Calculated properties

| crystal | system | theory | remark | infrared intensity (per cell, summed over both in-plane directions) [km/mol] |
|---|---|---|---|---|
| α-cristobalite SiO2(101) with 4.9 single silanols per nm² | band of the rock of CH3 bonded to Si (mixed with the antisymmetric Si-C stretch of CH3 bonded to Si; the 2nd highest in wavenumber of 3 such; 2 modes per cell) at the reacting site before the step O-SiMe3* + Si2Cl6 → O-Si(SiCl3)Cl2* + SiMe3Cl (earlier: SiMe3(NMe2) binds at O-H and loses NMe2 as HNMe2; SiCl3 = trichlorosilyl), 1.6 nm² cell | PBEsol | not checked against measurements; rough, from few k-points | 82 |